{"compound": "Mg2PbSeTe2", "space_group": "No. 44", "method": "PBEsol", "remark": "doubtful", "mean electron effective mass [electron masses]": 0.52}
{"compound": "MgZn2O3", "space_group": "C2", "method": "PBE", "mean electron effective mass [electron masses]": 0.23}
{"compound": "PbFCl-type SrFBr", "system": "-2% [110] uniaxial strain", "method": "PBE+D3(BJ)", "remark": "doubtful", "hole mass (harmonic mean over directions) [m_e]": 1.511}
{"compound": "Sn2PbCaO6", "space_group": "No. 123", "method": "PBE", "elastic constant C33 [GPa]": 274.6, "elastic constant C44 [GPa]": 70.10, "Poisson's ratio (Hill average)": 0.269, "longitudinal speed of sound in a polycrystal [km/s]": 6.012, "transverse speed of sound in a polycrystal [km/s]": 3.380, "elastic Debye temperature [K]": 467.9}
{"compound": "CrNbZrN3", "space_group": "No. 44", "system": "constrained to the TaNbCrN3 lattice", "method": "PBEsol", "net magnetic moment [μB per atom]": 0.32}
{"compound": "Ti2ScKO6", "space_group": "No. 123", "method": "SevenNet-l3i5 (machine-learned potential)", "formation energy [eV per atom]": -2.78}
{"compound": "BiPb", "space_group": "R-3m", "method": "LDA", "remark": "without LO-TO splitting", "highest zone-center phonon frequency [cm⁻¹]": 78}
{"compound": "PbSnO2", "space_group": "P4mm", "method": "GW (G0W0@LDA)", "calculated band gap [eV]": 1.29}
{"compound": "Ga3PAs2", "space_group": "P3m1", "method": "r2SCAN", "elastic constant C33 [GPa]": 163.7, "elastic constant C44 [GPa]": 45.21, "Poisson's ratio (Hill average)": 0.230, "Vickers hardness (empirical estimate) [GPa]": 7.684, "longitudinal speed of sound in a polycrystal [km/s]": 5.424, "transverse speed of sound in a polycrystal [km/s]": 3.212}
{"compound": "Hg2SrNa", "space_group": "No. 225", "method": "PBEsol", "volume [Å³ per atom]": 27.7}
{"compound": "Ga3TeS2", "system": "sheet, +3% uniaxial strain in its plane, at right angles to a shortest lattice vector", "method": "PBEsol", "electron affinity [eV]": 4.25}
{"compound": "Pd3Co2As", "space_group": "No. 12", "method": "PBE", "lattice constant a [Å]": 5.305, "lattice constant b [Å]": 7.553, "lattice constant c [Å]": 8.498, "β of the conventional cell [°]": 98.50}
{"compound": "CuAu-type InCuS2", "system": "+2% [100] uniaxial strain", "method": "PET-OMAD-S (machine-learned potential)", "lowest optical phonon at the zone centre (negative if imaginary) [cm⁻¹]": 62.74}
{"compound": "MnNi3La8O17", "space_group": "No. 5", "method": "PBE+U", "net magnetic moment [μB per atom]": 0.31}
{"compound": "FeNiB2", "space_group": "Pmc21", "method": "PBEsol", "lattice constant a [Å]": 3.039, "lattice constant b [Å]": 3.902, "lattice constant c [Å]": 5.179, "density [g/cm³]": 7.363, "mean distance to the nearest neighbour [Å]": 1.950, "shortest distance from B to its first shell of neighbours [Å]": 1.835}
{"compound": "Ga3InTe2Se2", "space_group": "No. 156", "system": "at a pressure of 4 GPa", "method": "PBE+D3(BJ)", "change in volume [%]": -9.674}